{"compound": "interstitial H near the Al2O3/InP(001) interface, the InP being In-terminated", "system": "0.7 Å into the amorphous Al2O3 from interface 2, the lower cation-terminated (001) face of InP against Al2O3, bonded to 1 O at charge +1, bonded to 1 In at charge -1", "method": "DFT (r2SCAN)", "remark": "one site in one model; one charge is only metastable; includes a wider rearrangement of the stack; its depth differs with its charge; the same calculation in HSE06 missed its lab check", "E_t − E_v (+1/-1), InP [eV]": 1.42}